First-principles data

Within r2SCAN, the (110) facet of orthorhombic ScCuSnSe$_2$Te (#63) (11.3 Å thick) is found to have an electron affinity of 4.3 eV.
Within r2SCAN, the (001) facet of cubic Na$_3$NbSe$_4$ (#217) (18.4 Å thick) is found to have an electron affinity of 4.4 eV.
Within HSE06, the (11-20) facet of trigonal TlNiGaF$_6$ (#149) (7.8 Å thick) is found to have an electron affinity of 3.0 eV.
Within PBEsol, the (010) facet of orthorhombic Tl$_2$PdClBr$_3$ (#38) (10.1 Å thick) is found to have an electron affinity of 4.1 eV.
The (100) surface of Cs2TiBr5I (I4mm) (7.7 Å film) was studied in HSE06, where its electron affinity equals 4.2 eV.
The (11-20) facet of rhombohedral AgCl (silver chloride) (#160) (6.3 Å thick) was studied in PBEsol, where its electron affinity equals 4.5 eV. Experimentally, AgCl (Fm-3m) has an electron affinity of 3 eV.
Within PBEsol, the (110) facet of cubic AcSCl (#216) (22.1 Å thick) is found to have an electron affinity of 1.9 eV.
The (11-20) facet of rhombohedral CdHg$_3$ZnTe$_5$ (#160) (6.8 Å thick) was studied in PBEsol, where its electron affinity equals 4.0 eV.
Within HISS, a freestanding sheet of monoclinic HfZrS$_2$Se$_2$ (#11) (number of layers: 4) (remark: doubtful: the k-points may have missed a band edge, or a crossing of bands) is found to have an electron affinity of 5.1 eV.
Within r2SCAN, a (11-20) film of FrLuSe2 (about 8 Å thick (on the ordered crystal's own axes), with Rb for the outermost Fr) is found to have an electron affinity of 2.0 eV.
The (110) facet of cubic Cs$_2$GeBr$_6$ (#225) (15.1 Å thick) was studied in r2SCAN, where its electron affinity equals 5.4 eV.
Within LDA, the (001) surface of SrOsO3 (C2/m) (8.2 Å film) is found to have an electron affinity of 3.9 eV.
Within PBEsol, a thin film exposing the (110) face of InP (indium phosphide) (thickness ≈ 10 Å, N substituted for the outermost P) is found to have an electron affinity of 4.7 eV.
The (110) facet of Nowotny–Juza lithium zinc arsenide (16.6 Å thick) was studied in r2SCAN+D3(BJ), where its electron affinity equals 2.8 eV.
Within LDA, the (110) facet of cubic AgSbTe$_2$ (silver antimony telluride) (#227) (6.0 Å thick) is found to have an electron affinity of 4.2 eV.
Within HISS, the (11-20) facet of rhombohedral Sn$_2$Ge$_3$Se$_2$Te$_3$ (#160) (4.2 Å thick) is found to have an electron affinity of 3.8 eV.